Calculations on YPd7Zn5 (Imm2) with r2SCAN yield an electron occupation of the 4d subshell per yttrium atom of 2.0, a band center ε_4d − EF of occupied Y states of -2.99 eV, an electron occupation of the 4d subshell per palladium atom of 9.5, a band center ε_4d − EF of occupied Pd states of -2.93 eV, an electron occupation of the 3d subshell per zinc atom of 10 and a band center ε_3d − EF of occupied Zn states of -7.48 eV. Calculations on Cd5GeBr12 (C2/m) with r²SCAN+rVV10 yield an electron occupation of the 4d subshell per cadmium atom of 10, a band center ε_4d − E_VBM of occupied Cd states of -7.78 eV, an electron occupation of the 4s subshell per germanium atom of 2.0, a band center ε_4s − E_VBM of occupied Ge states of -5.95 eV, an electron occupation of the 4p subshell per germanium atom of 1.7 and an electron occupation of the 4p subshell per bromine atom of 5.5. With r2SCAN, we obtain for Sn3GaCa3 (C2/m) an electron occupation of the 4s subshell per gallium atom of 1.3, a band center ε_4s − EF of occupied Ga states of -6.66 eV, an electron occupation of the 4p subshell per gallium atom of 2.4, a band center ε_4p − EF of occupied Ga states of -3.41 eV, an electron occupation of the 5s subshell per tin atom of 1.5 and a band center ε_5s − EF of occupied Sn states of -7.46 eV. Calculations on PtPd6Mo (Amm2) with r2SCAN yield an electron occupation of the 4d subshell per molybdenum atom of 5.0, a band center ε_4d − EF of occupied Mo states of -3.11 eV, an electron occupation of the 4d subshell per palladium atom of 9.3, a band center ε_4d − EF of occupied Pd states of -2.93 eV, an electron occupation of the 5d subshell per platinum atom of 8.9 and a band center ε_5d − EF of occupied Pt states of -3.55 eV. With r2SCAN, we obtain for CuMnCaC (P4/nmm) an electron occupation of the 3d subshell per manganese atom of 5.8, a band center ε_3d − EF of occupied Mn states of -2.95 eV, an electron occupation of the 3d subshell per copper atom of 9.8, a band center ε_3d − EF of occupied Cu states of -2.98 eV, an electron occupation of the 2p subshell per carbon atom of 3.6 and a band center ε_2p − EF of occupied C states of -4.08 eV. With r²SCAN+U, we obtain for NpKRbO4 (I4mm) an electron occupation of the 4p subshell per rubidium atom of 5.9, a band center ε_4p − E_VBM of occupied Rb states of -9.38 eV, an electron occupation of the 3p subshell per potassium atom of 6.0, a band center ε_3p − E_VBM of occupied K states of -12.37 eV, an electron occupation of the 6d subshell per neptunium atom of 1.7 and a band center ε_6d − E_VBM of occupied Np states of -3.07 eV. With r2SCAN, we obtain for YNi3AuB (P6/mmm) an electron occupation of the 2p subshell per boron atom of 2.8 and a band center ε_2p − EF of occupied B states of -4.49 eV. Calculations on VPbRbS4 (P21/m) with r²SCAN+rVV10 yield an electron occupation of the 4p subshell per rubidium atom of 6.0, a band center ε_4p − E_VBM of occupied Rb states of -9.83 eV, an electron occupation of the 6s subshell per lead atom of 1.9, a band center ε_6s − E_VBM of occupied Pb states of -6.40 eV, an electron occupation of the 6p subshell per lead atom of 1.4 and an electron occupation of the 3d subshell per vanadium atom of 3.7. Calculations on Ru2MnScC (P4/mmm) with r2SCAN yield an electron occupation of the 2p subshell per carbon atom of 3.3 and a band center ε_2p − EF of occupied C states of -5.28 eV. Calculations on GeVF5 (C2/c) with r²SCAN+U yield an electron occupation of the 2p subshell per fluorine atom of 5.6 and a band center ε_2p − E_VBM of occupied F states of -5.06 eV. With r²SCAN+rVV10, we obtain for FeY2 (I4/mmm) an electron occupation of the 4d subshell per yttrium atom of 2.2, a band center ε_4d − EF of occupied Y states of -1.33 eV, an electron occupation of the 3d subshell per iron atom of 6.7 and a band center ε_3d − EF of occupied Fe states of -2.26 eV. Calculations on ZnGe2F6 (C2/c) with r²SCAN+rVV10 yield an electron occupation of the 3d subshell per zinc atom of 10, a band center ε_3d − E_VBM of occupied Zn states of -4.57 eV, an electron occupation of the 4s subshell per germanium atom of 1.7, a band center ε_4s − E_VBM of occupied Ge states of -3.69 eV, an electron occupation of the 4p subshell per germanium atom of 1.0 and a band center ε_4p − E_VBM of occupied Ge states of -2.94 eV.